{"formula": "fluorine incorporated in place of oxygen in the amorphous Ga2O3 network", "case": "charge +1, as a fluoride ion, with F bonded to Ga at 1.94 Å, Ga at 1.97 Å, Ga at 2.22 Å", "xc": "DFT-r2SCAN", "remark": "a learned potential made the glass", "largest harmonic vibrational wavenumber with only the defect atoms free to move [1/cm]": 446, "Bader effective charge of that F [e]": -0.79}